DFT results

crystal	symmetry	case	theory	work function φ [eV]	observed
tetragonal Zr2SiAsSe2	No. 115	(001) surface plane	r2SCAN+rVV10	4.70	-
cubic Ta3Rh	No. 223	(221) surface plane	PBEsol	4.09	-
monoclinic Ca2Pt2Ga	No. 15	(111) surface plane	r2SCAN	2.66	-
monoclinic CuPdTe4	No. 10	(100) surface plane	r2SCAN+rVV10	5.05	-
hexagonal Y5Pb3	No. 193	(10-12) surface plane	r2SCAN	3.63	-
Ti6MoRh5	Cmmm	(100) surface	r2SCAN	4.45	-
rhombohedral UNbC2	No. 166	(10-14) surface plane	r2SCAN	2.85	-
kagome CoSn	-	(10-10) surface plane, no spin	PBEsol	4.36	-
CoNi8	P-3m1	(01-12) surface	r2SCAN	4.81	-
monoclinic TaVC	No. 10	(10-2) surface plane	r2SCAN	4.46	-
L12 ZrAl3	-	(221) surface plane	r2SCAN+rVV10	4.22	ZrAl3 (phase not stated): work function 3.31 eV (1400 K, approximate)
rhombohedral Fe6CoGe	No. 166	(0001) surface plane	r2SCAN	4.61	-
tetragonal MnAl3	No. 139	(110) surface plane	r2SCAN	4.35	-
cubic Y3GaN	No. 221	(210) surface plane	r2SCAN	3.23	-
CuAl2-type Zr2Ni	-	(312) surface plane, no spin	r2SCAN+rVV10	3.84	-
monoclinic Th5Co2	No. 15	(11-1) surface plane, no spin	r2SCAN	3.17	-
tetragonal Ca8La	No. 139	(411) surface plane	r2SCAN	2.91	-
tetragonal VNi5Cu2	No. 139	(112) surface plane, no spin	RPBE	4.51	-
orthorhombic Nd3Ag4Sn4	No. 71	(114) surface plane	r2SCAN	3.95	-
rhombohedral Hf2Al4C5	No. 166	(0001) surface plane	PBEsol	4.12	-
NiAs-type ScTe	-	(10-11) surface plane	PBEsol	2.74	-
LaRh3Ga2	P6/mmm	(11-20) surface	r2SCAN	3.87	-
In2Zr3Te6	C2/m	(001) surface	r2SCAN+rVV10	3.40	-
trigonal Ni2V4O9	No. 165	(01-12) surface plane	r2SCAN+rVV10	4.37	-